Simulation summary

r2SCAN+rVV10 predicts that amorphous (ZrO2)0.39(TeO2)0.61 (remark: a learned potential made the glass; this method failed its lab check; its conductivities tend to be low) has an Allen-Feldman thermal conductivity at 600 K of 0.666 W/m-K.
r2SCAN+rVV10 predicts that amorphous Nb63Ti37 oxide (remark: a learned potential made the glass; this method failed its lab check; its conductivities tend to be low) has an Allen-Feldman thermal conductivity at 600 K of 1.08 W/m-K.
r2SCAN+rVV10 predicts that amorphous Ge50Te19Se31 (at.%) (remark: a learned potential made the glass; this method failed its lab check; its conductivities tend to be low) has an Allen-Feldman thermal conductivity at 600 K of 0.193 W/m-K.
r2SCAN+rVV10 gives amorphous (SiO2)0.758(Al2O3)0.242 (remark: a learned potential made the glass; this method failed its lab check; its conductivities tend to be low) an Allen-Feldman thermal conductivity at 100 K of 0.435 W/m-K, an Allen-Feldman thermal conductivity at 150 K of 0.618 W/m-K, an Allen-Feldman thermal conductivity at 200 K of 0.750 W/m-K, an Allen-Feldman thermal conductivity at 250 K of 0.846 W/m-K, an Allen-Feldman thermal conductivity at 400 K of 1.02 W/m-K and an Allen-Feldman thermal conductivity at 500 K of 1.08 W/m-K.
r2SCAN+rVV10 gives amorphous (SnO2)0.644(Ga2O3)0.13(GeO2)0.226 (remark: a learned potential made the glass; this method failed its lab check; its conductivities tend to be low) an Allen-Feldman thermal conductivity at 600 K of 0.879 W/m-K.
r2SCAN+rVV10 gives amorphous Al0.5Ba0.24Si0.18La0.08O1.033N0.291 (remark: a learned potential made the glass; this method failed its lab check; its conductivities tend to be low) an Allen-Feldman thermal conductivity at 100 K of 0.335 W/m-K, an Allen-Feldman thermal conductivity at 150 K of 0.472 W/m-K, an Allen-Feldman thermal conductivity at 200 K of 0.571 W/m-K, an Allen-Feldman thermal conductivity at 250 K of 0.642 W/m-K, an Allen-Feldman thermal conductivity at 400 K of 0.760 W/m-K and an Allen-Feldman thermal conductivity at 500 K of 0.799 W/m-K.
r2SCAN+rVV10 predicts that amorphous (SiO2)0.447(Al2O3)0.199(TiO2)0.311(P2O5)0.043 (remark: a learned potential made the glass; this method failed its lab check; its conductivities tend to be low) has an Allen-Feldman thermal conductivity at 100 K of 0.479 W/m-K, an Allen-Feldman thermal conductivity at 150 K of 0.669 W/m-K, an Allen-Feldman thermal conductivity at 200 K of 0.803 W/m-K, an Allen-Feldman thermal conductivity at 250 K of 0.900 W/m-K, an Allen-Feldman thermal conductivity at 400 K of 1.07 W/m-K and an Allen-Feldman thermal conductivity at 500 K of 1.13 W/m-K.
r2SCAN+rVV10 gives amorphous (Al2O3)0.613(HfO2)0.387 (remark: a learned potential made the glass; this method failed its lab check; its conductivities tend to be low) an Allen-Feldman thermal conductivity at 600 K of 1.35 W/m-K.
r2SCAN+rVV10 predicts that amorphous Hf74La26 oxynitride with 27% N (remark: a learned potential made the glass; this method failed its lab check; its conductivities tend to be low) has an Allen-Feldman thermal conductivity at 600 K of 0.888 W/m-K.
r2SCAN+rVV10 gives amorphous Si54H34N12 at 2.168 g/cm³ (remark: a learned potential made the glass; this method failed its lab check; its conductivities tend to be low) an Allen-Feldman thermal conductivity at 100 K of 0.344 W/m-K, an Allen-Feldman thermal conductivity at 150 K of 0.450 W/m-K, an Allen-Feldman thermal conductivity at 200 K of 0.516 W/m-K, an Allen-Feldman thermal conductivity at 250 K of 0.560 W/m-K, an Allen-Feldman thermal conductivity at 400 K of 0.627 W/m-K and an Allen-Feldman thermal conductivity at 500 K of 0.647 W/m-K.
r2SCAN+rVV10 predicts that amorphous (SnO2)0.611(Al2O3)0.243(In2O3)0.146 (remark: a learned potential made the glass; this method failed its lab check; its conductivities tend to be low) has an Allen-Feldman thermal conductivity at 600 K of 0.929 W/m-K.
r2SCAN+rVV10 predicts that amorphous Ge8P7Se54S31 (remark: a learned potential made the glass; this method failed its lab check; its conductivities tend to be low) has an Allen-Feldman thermal conductivity at 100 K of 0.116 W/m-K, an Allen-Feldman thermal conductivity at 150 K of 0.122 W/m-K, an Allen-Feldman thermal conductivity at 200 K of 0.124 W/m-K, an Allen-Feldman thermal conductivity at 250 K of 0.126 W/m-K, an Allen-Feldman thermal conductivity at 400 K of 0.127 W/m-K and an Allen-Feldman thermal conductivity at 500 K of 0.128 W/m-K.
r2SCAN+rVV10 predicts that amorphous (SnO2)0.66(ZnO)0.27(HfO2)0.07 (remark: a learned potential made the glass; this method failed its lab check; its conductivities tend to be low) has an Allen-Feldman thermal conductivity at 100 K of 0.437 W/m-K, an Allen-Feldman thermal conductivity at 150 K of 0.585 W/m-K, an Allen-Feldman thermal conductivity at 200 K of 0.689 W/m-K, an Allen-Feldman thermal conductivity at 250 K of 0.762 W/m-K, an Allen-Feldman thermal conductivity at 400 K of 0.877 W/m-K and an Allen-Feldman thermal conductivity at 500 K of 0.911 W/m-K.
r2SCAN+rVV10 predicts that amorphous Si80Sr12Ca8 oxide (remark: a learned potential made the glass; this method failed its lab check; its conductivities tend to be low) has an Allen-Feldman thermal conductivity at 100 K of 0.401 W/m-K, an Allen-Feldman thermal conductivity at 150 K of 0.549 W/m-K, an Allen-Feldman thermal conductivity at 200 K of 0.652 W/m-K, an Allen-Feldman thermal conductivity at 250 K of 0.726 W/m-K, an Allen-Feldman thermal conductivity at 400 K of 0.861 W/m-K and an Allen-Feldman thermal conductivity at 500 K of 0.911 W/m-K.
r2SCAN+rVV10 predicts that amorphous C46Si24H19N11 (2.777 g/cc) (remark: a learned potential made the glass; this method failed its lab check; its conductivities tend to be low) has an Allen-Feldman thermal conductivity at 100 K of 0.460 W/m-K, an Allen-Feldman thermal conductivity at 150 K of 0.749 W/m-K, an Allen-Feldman thermal conductivity at 200 K of 0.970 W/m-K, an Allen-Feldman thermal conductivity at 250 K of 1.13 W/m-K, an Allen-Feldman thermal conductivity at 400 K of 1.41 W/m-K and an Allen-Feldman thermal conductivity at 500 K of 1.50 W/m-K.
r2SCAN+rVV10 gives amorphous Ge19Te73Se8 (remark: a learned potential made the glass; this method failed its lab check; its conductivities tend to be low) an Allen-Feldman thermal conductivity at 600 K of 0.121 W/m-K.
r2SCAN+rVV10 gives amorphous Ge30Sb16Te48Se6 (at.%) (remark: a learned potential made the glass; this method failed its lab check; its conductivities tend to be low) an Allen-Feldman thermal conductivity at 100 K of 0.145 W/m-K, an Allen-Feldman thermal conductivity at 150 K of 0.152 W/m-K, an Allen-Feldman thermal conductivity at 200 K of 0.154 W/m-K, an Allen-Feldman thermal conductivity at 250 K of 0.155 W/m-K, an Allen-Feldman thermal conductivity at 400 K of 0.157 W/m-K and an Allen-Feldman thermal conductivity at 500 K of 0.157 W/m-K.
r2SCAN+rVV10 gives amorphous Ga42Si30W20In8 oxide (remark: a learned potential made the glass; the cells have voids; this method failed its lab check; its conductivities tend to be low) an Allen-Feldman thermal conductivity at 600 K of 0.630 W/m-K.
r2SCAN+rVV10 gives amorphous (HfO2)0.942(Y2O3)0.058 (remark: a learned potential made the glass; this method failed its lab check; its conductivities tend to be low) an Allen-Feldman thermal conductivity at 600 K of 1.03 W/m-K.
r2SCAN+rVV10 gives amorphous Si86C14 (2.431 g/cc) (remark: a learned potential made the glass; this method failed its lab check; its conductivities tend to be low) an Allen-Feldman thermal conductivity at 600 K of 0.790 W/m-K.
r2SCAN+rVV10 gives amorphous Sb11Te89 (remark: a learned potential made the glass; this method failed its lab check; its conductivities tend to be low) an Allen-Feldman thermal conductivity at 100 K of 0.151 W/m-K, an Allen-Feldman thermal conductivity at 150 K of 0.156 W/m-K, an Allen-Feldman thermal conductivity at 200 K of 0.158 W/m-K, an Allen-Feldman thermal conductivity at 250 K of 0.159 W/m-K, an Allen-Feldman thermal conductivity at 400 K of 0.160 W/m-K and an Allen-Feldman thermal conductivity at 500 K of 0.160 W/m-K.
r2SCAN+rVV10 gives amorphous In74W18Zn8 oxide (remark: a learned potential made the glass; this method failed its lab check; its conductivities tend to be low) an Allen-Feldman thermal conductivity at 600 K of 0.803 W/m-K.
r2SCAN+rVV10 predicts that amorphous (ZnO)0.705(SnO2)0.259(Al2O3)0.036 (remark: a learned potential made the glass; this method failed its lab check; its conductivities tend to be low) has an Allen-Feldman thermal conductivity at 100 K of 0.448 W/m-K, an Allen-Feldman thermal conductivity at 150 K of 0.588 W/m-K, an Allen-Feldman thermal conductivity at 200 K of 0.684 W/m-K, an Allen-Feldman thermal conductivity at 250 K of 0.749 W/m-K, an Allen-Feldman thermal conductivity at 400 K of 0.850 W/m-K and an Allen-Feldman thermal conductivity at 500 K of 0.879 W/m-K.
r2SCAN+rVV10 gives amorphous La0.88Si0.12O1.174N0.258 (remark: a learned potential made the glass; this method failed its lab check; its conductivities tend to be low) an Allen-Feldman thermal conductivity at 100 K of 0.416 W/m-K, an Allen-Feldman thermal conductivity at 150 K of 0.534 W/m-K, an Allen-Feldman thermal conductivity at 200 K of 0.609 W/m-K, an Allen-Feldman thermal conductivity at 250 K of 0.657 W/m-K, an Allen-Feldman thermal conductivity at 400 K of 0.726 W/m-K and an Allen-Feldman thermal conductivity at 500 K of 0.745 W/m-K.
r2SCAN+rVV10 gives amorphous As12Sb19Te38Se31 (at.%) (remark: a learned potential made the glass; this method failed its lab check; its conductivities tend to be low) an Allen-Feldman thermal conductivity at 100 K of 0.135 W/m-K, an Allen-Feldman thermal conductivity at 150 K of 0.141 W/m-K, an Allen-Feldman thermal conductivity at 200 K of 0.143 W/m-K, an Allen-Feldman thermal conductivity at 250 K of 0.144 W/m-K, an Allen-Feldman thermal conductivity at 400 K of 0.145 W/m-K and an Allen-Feldman thermal conductivity at 500 K of 0.145 W/m-K.
r2SCAN+rVV10 predicts that a-HfZrTaSiOx (Hf:Zr:Ta:Si = 57:23:15:5) (remark: a learned potential made the glass; this method failed its lab check; its conductivities tend to be low) has an Allen-Feldman thermal conductivity at 600 K of 1.00 W/m-K.
r2SCAN+rVV10 predicts that amorphous (Al2O3)0.77(La2O3)0.23 (remark: a learned potential made the glass; this method failed its lab check; its conductivities tend to be low) has an Allen-Feldman thermal conductivity at 100 K of 0.430 W/m-K, an Allen-Feldman thermal conductivity at 150 K of 0.642 W/m-K, an Allen-Feldman thermal conductivity at 200 K of 0.803 W/m-K, an Allen-Feldman thermal conductivity at 250 K of 0.921 W/m-K, an Allen-Feldman thermal conductivity at 400 K of 1.12 W/m-K and an Allen-Feldman thermal conductivity at 500 K of 1.18 W/m-K.
r2SCAN+rVV10 predicts that amorphous (Ta2O5)0.25(SiO2)0.487(HfO2)0.262 (remark: a learned potential made the glass; this method failed its lab check; its conductivities tend to be low) has an Allen-Feldman thermal conductivity at 600 K of 0.720 W/m-K.
r2SCAN+rVV10 gives amorphous Al0.54Hf0.46O0.794N0.624 (remark: a learned potential made the glass; this method failed its lab check; its conductivities tend to be low) an Allen-Feldman thermal conductivity at 100 K of 0.347 W/m-K, an Allen-Feldman thermal conductivity at 150 K of 0.513 W/m-K, an Allen-Feldman thermal conductivity at 200 K of 0.651 W/m-K, an Allen-Feldman thermal conductivity at 250 K of 0.758 W/m-K, an Allen-Feldman thermal conductivity at 400 K of 0.943 W/m-K and an Allen-Feldman thermal conductivity at 500 K of 1.00 W/m-K.
r2SCAN+rVV10 predicts that amorphous Al64Zn36 oxide (remark: a learned potential made the glass; this method failed its lab check; its conductivities tend to be low) has an Allen-Feldman thermal conductivity at 600 K of 1.21 W/m-K.
r2SCAN+rVV10 predicts that amorphous B60N40 (2.518 g/cc) (remark: a learned potential made the glass; this method failed its lab check; its conductivities tend to be low) has an Allen-Feldman thermal conductivity at 600 K of 2.53 W/m-K.
r2SCAN+rVV10 gives amorphous C82Si18 (2.931 g/cc) (remark: a learned potential made the glass; this method failed its lab check; its conductivities tend to be low) an Allen-Feldman thermal conductivity at 100 K of 0.441 W/m-K, an Allen-Feldman thermal conductivity at 150 K of 0.763 W/m-K, an Allen-Feldman thermal conductivity at 200 K of 1.04 W/m-K, an Allen-Feldman thermal conductivity at 250 K of 1.27 W/m-K, an Allen-Feldman thermal conductivity at 400 K of 1.72 W/m-K and an Allen-Feldman thermal conductivity at 500 K of 1.88 W/m-K.